formula & case & functional & remark & C_Q(²H) [MHz] & EFG asymmetry parameter η \\
\hline
a-InGaZnO$_{4}$ (low density, 5.24 g/cc) & H atom (neighbours Ga at 1.59 Å (which has 3 O), Zn at 2.03 Å (3 O); nearest O at 2.82 and 2.86 Å) at an O vacancy holding two H (charge +2; as one H on metal and a hydroxyl; the missing O was bonded to 2 Ga and 1 Zn; nearest metals Ga at 1.8 Å, Zn at 2.0 Å, Ga at 2.7 Å, Zn at 3.1 Å and Zn at 3.6 Å) & HSE06 on r2SCAN geometries & such values missed their lab check, which had only other elements; a learned potential made the glass & 0.073 & 0.17 \\